First-principles data

HSE predicts that Mn2CoSn in F-43m has a mean density of states in a window of roughly ±0.2 eV centred on EF of 0.318 states/eV per atom, a degree of spin polarisation around EF of -20.12 % and a largest single-site spin moment (m_max) of 4.031 μB.

AM05 gives CdGeN2 (cadmium germanium nitride) in R-3m a mean density of states in a window of roughly ±0.2 eV centred on EF of 0.168 states/eV per atom and an avg. Fermi velocity vF of 2.637 10⁵ m/s.